Computed values

Crystal, Symmetry, System, Method, Remark, Volume [Å³/atom]
rhombohedral Ca₂Rh₃As, #166, +0.5% biaxial strain in the (0001) plane, mBEEF, -, 18
hexagonal MnP₂, #191, -, HSE06, not the ground state, 15
rhombohedral BaSrAsI, #160, -0.8% biaxial strain in the (11-20) plane, LDA, -, 36
AgCu2Ga, P4/mmm, -, GGA-PBEsol, -, 14